Crystal	Space group	Case	Method	Result
AgVO3·H2O	Pnma	point defect H_i	r²SCAN+rVV10 with HSE06 band edges	no-phonon line energy for hole trapping by the defect in charge state 0 2.11 eV; lattice reorganization energy λ (h⁺ capture, initial q = 0) 0.75 eV; avg. phonon energy (h⁺ capture at q = 0) 90 meV; crossing-point barrier for nonradiative multiphonon hole capture by the center in charge state 0 0.61 eV; emission peak energy for radiative hole capture in charge state 0 1.35 eV; emission FWHM at 300 K for hole capture in charge state 0 0.63 eV
C2H20CuLi2N6O22P6 (10-1)	P-1	O (out of HNO2) termination above O (out of HP2O3), H (out of HO), H, O (out of HO), H, HP2O2 (out of HP2O3), HNO (out of HNO2) and O	r²SCAN+rVV10	vertical relaxation of surface oxygen (negative towards the centre of the slab) -0.06 Å
Ca2InGaN2 (100)	P4mm	half a layer of CaInN termination above CaGaN	r²SCAN	work function Φ 3.33 eV
Y4.5Sc1.5WO12	R-3	randomly mixed alloy	HSE	calculated SOC-corrected band gap 4.57 eV